[HSE06] interstitial F in non-crystalline Ga-Zn oxide of metal ratio Ga:Zn = 1:1, at a site where it rests at charge -1 as a fluoride ion, with F bonded to Zn at 1.87 Å, Zn at 2.02 Å, Fermi level at the conduction band minimum, against ½F2 (remark: a learned potential made the glass; not checked against measurements; one site in one model): formation energy (charge -1) = -4.09 eV
[DD-PBE0] fluorine interstitial (F_i) in a-In-Ga-Zn-O with In:Ga:Zn = 1:3:6, at a site where it rests at charge -1 as a fluoride ion, with F bonded to In at 2.13 Å, In at 2.21 Å, Fermi level at the conduction band minimum, against ½F2 (remark: a learned potential made the glass; not checked against measurements; one site in one model): formation energy (charge -1) = -4.76 eV
[HSE06] nitrogen-on-oxygen substitutional defect in InGaZnO₄ (amorphous, 270 K/ps cooling), at an O site originally bonded to Ga at 1.90 Å, Ga at 2.04 Å, In at 2.12 Å, In at 2.30 Å, Fermi level at the conduction band minimum, against ½N2 and ½O2 (remark: a learned potential made the glass; not checked against measurements, and a related check on crystals missed; a single hole may be bound too weakly; one site in one model): formation energy (charge 0) = 4.94 eV
[rev-vdW-DF2] CH₃C(O)O/Ru(0001) (remark: this method missed its lab check): formation energy (against CH4(g), H2O(g) and H2(g)) = 0.95 eV
[RPBE//rev-vdW-DF2] CH₃CH₂CH₂ adsorbed on Ni-terminated δ-Ni₂Si(100) (axes b < a < c) (remark: the same calculation in rev-vdW-DF2 missed its lab check): formation energy (against CH4(g) and H2(g)) = 2.42 eV
[HSE06 (relaxed in HSE06)] interstitial O in non-crystalline In-Zn oxide of metal ratio In:Zn = 1:3, at a site where it rests at charge 0 as a peroxide ion, with O bonded to Zn at 1.95 Å, In at 2.21 Å, and O bonded to Zn at 1.95 Å, Zn at 2.06 Å, Fermi level at the conduction band minimum, against ½O2 (remark: a learned potential made the glass; not checked against measurements, and a related check on crystals missed; one site in one model): formation energy (charge 0) = 0.55 eV
[optB88-vdW//rev-vdW-DF2] CH₃C(CH₂)CH₂* on N/Ti-terminated TiN(100) (remark: the same calculation in rev-vdW-DF2 missed its lab check): formation energy (against CH4(g) and H2(g)) = 2.69 eV
[optB88-vdW//rev-vdW-DF2] Ta(CH₃)₂ on Al-terminated Al₃Ta(110) (remark: the same calculation in rev-vdW-DF2 missed its lab check): formation energy (against Ta(s), CH4(g) and H2(g)) = 1.76 eV